First-principles data

| Formula | Space group | System | Functional | Remark | Result |
|---|---|---|---|---|---|
| vacuum-separated HfO2 (100) slab containing 6 cation planes and constructed from the antipolar orthorhombic structure (space group Pbca) | - | indexed in a 10.0 × 5.2 × 5.0 Å basis, double-sided HF adsorption, 1 per side per 26 Å² cell | r2SCAN+rVV10 | not checked against measurements | surface formation energy (mean of both faces, relative to the crystal and free HF at 0 K) 0.79 J m⁻²; energy with respect to the bulk monoclinic (P21/c) phase and isolated HF at 0 K 240.7 meV per cation; bulk energy of the parent phase with respect to monoclinic P21/c bulk 24.0 meV per cation; average adsorption energy E_ads per HF molecule, referenced to the clean slab (negative if favourable) -2.591 eV |
| titanium disilicide (TiSi2) | No. 70 | (1 1 1) face, outer planes as cut: Si/Si/Si/Ti at depths of 0.0/0.3/1.2/1.5 Å, axes: 4.8 × 8.3 × 8.5 Å | r2SCAN+rVV10//rev-vdW-DF2 | not checked against measurements | surface formation energy (at mid-range chemical potentials) 2.19 J m⁻² |
| freestanding (011)-oriented monoclinic Hf0.5Zr0.5O2 (P21/c) thin film with a thickness of 8 cation layers | - | Hf and Zr on alternate atomic planes, top and bottom surfaces each with 1 O exchanged for 1 NH per 38 Å² cell | PBEsol on r2SCAN+rVV10 geometries | not checked against measurements | surface formation energy (mean of both faces, relative to the crystal and free NH3 and H2O at 0 K) 1.97 J m⁻²; ΔE vs. bulk m-phase (P21/c) and free NH3 and H2O at 0 K 577.8 meV per cation; E_sub per O replaced by NH (referenced to the clean slab, NH3 consumed, H2O formed, negative if favored) 0.965 eV |
| titanium monosilicide (TiSi) | No. 62 | (0 1 0) face, axes: 6.5 × 3.6 × 5.0 Å | rev-vdW-DF2 | not checked against measurements | surface formation energy 2.14 J m⁻² |